First-principles data

Task: estimate the r2SCAN meta-GGA result for a Ce atom occupying a Ti lattice site in rhombohedral BaTiO3 in R3m.
Answer: shortest Ce–O bond length, q = 0 2.17 Å and Ce off-site displacement, q = 0 0.15 Å

Task: estimate the DD-RSH-CAM result for Ce on Zr's site in HfZrO4 in P-1 (an ordered alloy).
Answer: shortest Ce–O bond length, q = 0 2.13 Å, Ce off-site displacement, q = 0 0.05 Å, shortest Ce–O bond length, q = -1 2.22 Å and Ce off-site displacement, q = -1 0.10 Å